Within r2SCAN+SOC, rocksalt yttrium monosulphide [#225] (remark: not checked against measurements) is found to have a resistivity–mean free path product, constant-λ approximation of 10.0 ×10⁻¹⁶ Ω m².
Mo2C [Pbcn] (r2SCAN structure, axes a < c < b) was studied in LAK, where its ρλ along the a axis at constant λ equals 9.65 ×10⁻¹⁶ Ω m², its resistivity–mean free path product for transport along b, constant-λ approximation equals 13.9 ×10⁻¹⁶ Ω m², its resistivity–mean free path product for transport along c, constant-λ approximation equals 9.41 ×10⁻¹⁶ Ω m² and its resistivity-mean free path product ρλ in the constant-λ approximation (from the orientationally averaged conductivity) equals 10.7 ×10⁻¹⁶ Ω m².
dimagnesium plumbide [#62] (r2SCAN-optimized geometry with lattice parameters b < a < c) was studied in PBEsol, where its ρλ along the a axis at constant λ equals 23.2 ×10⁻¹⁶ Ω m², its resistivity–mean free path product for transport along b, constant-λ approximation equals 19.9 ×10⁻¹⁶ Ω m², its resistivity–mean free path product for transport along c, constant-λ approximation equals 28.3 ×10⁻¹⁶ Ω m² and its resistivity-mean free path product ρλ in the constant-λ approximation (from the orientationally averaged conductivity) equals 23.3 ×10⁻¹⁶ Ω m².
Au3Cd [#221] was studied in r2SCAN (remark: not checked against measurements), where its resistivity–mean free path product, constant-λ approximation equals 8.81 ×10⁻¹⁶ Ω m².